Computed values

the gas-phase dissociative electron attachment e⁻ + AlH2(AsH3) → AlH2⁻ + AsH3 was studied in CCSD(T)//ωB97X-D3(BJ) (remark: not checked against measurements), where its thermochemical threshold at 0 K equals -0.69 eV.
Within B2GP-PLYP-D3(BJ)//ωB97X-D3(BJ), the gas-phase dissociative electron attachment e⁻ + TiCp(OMe)3 → Ti(OMe)3⁻ + Cp (remark: not checked against measurements) is found to have a thermochemical threshold at 0 K of 3.23 eV.
the gas-phase dissociative ionization e⁻ + SiMe3(tBu) → SiMe3⁺ + tBu + 2 e⁻ was studied in r2SCAN-D4//ωB97X-D3(BJ) (remark: not checked against measurements), where its thermochemical threshold at 0 K equals 9.39 eV.
Within CCSD(T)//ωB97X-D3(BJ), the reaction CHFClI(g) + e⁻ → CHFCl⁺(g) + I(g) + 2e⁻ is found to have a thermochemical threshold at 0 K of 10.45 eV.
Within PBE0-D3(BJ)//ωB97X-D3(BJ), the gas-phase dissociative ionization e⁻ + RhCp2 → RhCp + Cp⁺ + 2 e⁻ (remark: not checked against measurements) is found to have a thermochemical threshold at 0 K of 11.96 eV.
Within B2GP-PLYP-D3(BJ)//ωB97X-D3(BJ), dissociative ionization of gaseous W(CO)₄(PH₃) by electron impact to give W(CO)₃(PH₃) + CO⁺ + 2 e⁻ (remark: not checked against measurements) is found to have a thermochemical threshold at 0 K of 16.07 eV.
Within B2GP-PLYP-D3(BJ)//ωB97X-D3(BJ), the gas-phase dissociative electron attachment e⁻ + As(CF3)3 → As(CF3)2 + CF3⁻ (remark: not checked against measurements) is found to have a thermochemical threshold at 0 K of 0.87 eV.
the polar dissociation of an isolated SiH₂BrI molecule to SiH₂I⁺ and Br⁻ by electron impact was studied in B2GP-PLYP-D3(BJ)//ωB97X-D3(BJ) (remark: not checked against measurements), where its thermochemical threshold at 0 K equals 8.15 eV.
Within CCSD(T)//ωB97X-D3(BJ), the reaction GeCl₂(PH₃)(g) + e⁻ → GeCl(PH₃)⁺(g) + Cl(g) + 2e⁻ (remark: not checked against measurements) is found to have a thermochemical threshold at 0 K of 10.49 eV.
Within B2GP-PLYP-D3(BJ)//ωB97X-D3(BJ), the gas-phase dissociative electron attachment e⁻ + RuClBr → RuBr + Cl⁻ (remark: not checked against measurements) is found to have a thermochemical threshold at 0 K of 0.31 eV.
Within CCSD(T)//ωB97X-D3(BJ), the gas-phase dissociative electron attachment e⁻ + SeMe(SiH3) → SeMe⁻ + SiH3 (remark: not checked against measurements) is found to have a thermochemical threshold at 0 K of 1.38 eV.
the gas-phase ion-pair formation e⁻ + AsCl2(OEt) → AsCl(OEt)⁺ + Cl⁻ + e⁻ was studied in CCSD(T)//ωB97X-D3(BJ) (remark: not checked against measurements), where its thermochemical threshold at 0 K equals 7.44 eV.
the gas-phase dissociative ionization e⁻ + AlMe2(NMe2) → AlMe(NMe2) + CH3⁺ + 2 e⁻ was studied in r2SCAN-D4//ωB97X-D3(BJ) (remark: not checked against measurements), where its thermochemical threshold at 0 K equals 13.43 eV.
Within ωB97M-V//ωB97X-D3(BJ), the gas-phase dissociative ionization e⁻ + MoO2(OMe)2 → MoO(OMe)2⁺ + O + 2 e⁻ (remark: not checked against measurements) is found to have a thermochemical threshold at 0 K of 13.62 eV.
the gas-phase dissociative electron attachment e⁻ + iBu → C3H6 + CH3⁻ (parent molecule: isobutyl radical) was studied in ωB97M-V//ωB97X-D3(BJ) (remark: not checked against measurements), where its thermochemical threshold at 0 K equals 0.87 eV.
the gas-phase dissociative ionization e⁻ + Si(CH2Ph)(OMe)3 → Si(OMe)3⁺ + CH2Ph + 2 e⁻ was studied in r2SCAN-D4//ωB97X-D3(BJ) (remark: not checked against measurements), where its thermochemical threshold at 0 K equals 9.46 eV.